crystal, symmetry, theory, volume [Å³/atom]
Al2 Pt2 Y1, P4/nmm, r²SCAN, 18.2